| Formula | Symmetry | Theory | Result |
|---|---|---|---|
| GdCaON | P4/mmm, no. 123 | r2SCAN shifted to the HSE06 gap | ordinary index n_o at 589 nm (E ⊥ c) 2.44; c-axis refractive index at 589 nm 2.49 |
| MoSn2RbF8 | P-1, no. 2 | r2SCAN+U shifted to the HSE06 gap | refractive index at 589 nm for light polarized at 28° to a 1.70; principal refractive index at 589 nm (32° from b) 1.74; principal refractive index at 589 nm (58° from b) 1.79 |
| SbOF3 | P21/c | r2SCAN+rVV10 shifted to the HSE06 gap | principal refractive index at 589 nm (axis inclined 54° to c) 1.61; refractive index along the b axis at 589 nm 1.63; refractive index at 589 nm for light polarized at 11° to a 1.69 |
| Na3NpO4(OH)2·2H2O | P21/c | r2SCAN shifted to the HSE06 gap | refractive index at 589 nm for light polarized at 24° to a 1.63; refractive index along the b axis at 589 nm 1.77; principal refractive index at 589 nm (axis inclined 47° to c) 1.81 |
| ZrSr2F8 | I-42m, no. 121 | r2SCAN shifted to the HSE06 gap | ordinary index n_o at 589 nm (E ⊥ c) 1.48; c-axis refractive index at 589 nm 1.49 |
| V3Si2O5(OH)4 | P31m | r2SCAN+U+rVV10 shifted to the HSE06 gap | ordinary index n_o at 589 nm (E ⊥ c) 1.76; c-axis refractive index at 589 nm 1.74 |
| Rb2Sc2ZrTe6 | C2/m | r2SCAN+rVV10 shifted to the HSE06 gap | refractive index at 589 nm normal to the ab plane 2.97; refractive index along the b axis at 589 nm 3.60; refractive index n along [100] at λ = 589 nm 3.65 |
| Cd2ScTaO6 | P21/c | r2SCAN shifted to the HSE06 gap | principal refractive index at 589 nm (axis inclined 48° to c) 2.18; refractive index along the b axis at 589 nm 2.20; refractive index at 589 nm for light polarized at 14° to a 2.21 |
| Sn2PbSe2S | Fmm2, no. 42 | r2SCAN+rVV10 shifted to the HSE06 gap | refractive index n along [100] at λ = 589 nm 4.71; refractive index along the b axis at 589 nm 5.34; c-axis refractive index at 589 nm 5.04 |
| AmAl4Pr3O12 | C2, no. 5 | r2SCAN shifted to the HSE06 gap | refractive index at 589 nm approximately along c* 1.96; refractive index along the b axis at 589 nm 2.00; refractive index at 589 nm for light polarized at 3° to a 2.03 |
| strontium manganite | C2/c, no. 15 | r2SCAN+U shifted to the HSE06 gap | refractive index along a* (λ = 589 nm) 2.12; refractive index along the b axis at 589 nm 2.14; c-axis refractive index at 589 nm 2.44 |
| UCaRbCl6 | P-31c, no. 163 | r2SCAN+U shifted to the HSE06 gap | ordinary index n_o at 589 nm (E ⊥ c) 1.67; c-axis refractive index at 589 nm 1.64 |
| Pb2AgBrCl4 | C2/m, no. 12 | r2SCAN shifted to the HSE06 gap with spin–orbit coupling | principal refractive index at 589 nm (axis inclined 28° to c) 2.26; refractive index at 589 nm for light polarized at 49° to a 2.42; refractive index along the b axis at 589 nm 2.45 |
| CaV4O20P4 | P-1, no. 2 | r2SCAN+U shifted to the HSE06 gap | principal refractive index at 589 nm (50° from b) 2.14; refractive index at 589 nm for light polarized at 15° to a 2.27; principal refractive index at 589 nm (axis inclined 37° to c) 2.46 |
| In2Zn3S6 | P3m1, no. 156 | r2SCAN+rVV10 shifted to the HSE06 gap | ordinary index n_o at 589 nm (E ⊥ c) 2.71; c-axis refractive index at 589 nm 2.62 |
| rhombohedral PrOF | - | r2SCAN shifted to the HSE06 gap | ordinary index n_o at 589 nm (E ⊥ c) 1.85; c-axis refractive index at 589 nm 1.82 |